{"formula": "gas-phase reaction ZnFCl → ZnCl + F", "xc": "PBE0-D3(BJ)", "Zn-F internuclear distance to the outgoing ligand in the undissociated reactant [angstrom]": 1.726, "total Mayer-Wiberg bond order to the leaving ligand": 0.37, "reciprocal of the compliance constant of the bond that breaks [N/m]": 421, "Bader fragment charge of the leaving ligand before dissociation [e]": -0.70, "De to unrelaxed fragments [kJ mol⁻¹]": 495}